Q: What does DFT (PBEsol) give for ZrTi2C (Cmmm)?
A: The enthalpy of formation is -0.5 eV atom⁻¹.

Task: estimate the SevenNet-l3i5 (machine-learned potential) result for ordered Cu₂ZnSi₀.₅Ge₀.₅S₄ (Pm) (remark: without LO-TO splitting).
Answer: highest optical phonon frequency at Γ 471 cm⁻¹